At the vdW-DF-C09 level, MoNb2NiTi2 in P4mm, tetragonal shows a density of states within about 0.4 eV of the Fermi level of 1.097 states/eV per atom.